First-principles data

PbSnO2, free-standing 2D crystal by MS2 => calculated band gap 2.6 eV
Li2SnCSiO7 (P21/m) by HSE06@PBE => calculated band gap 5.3 eV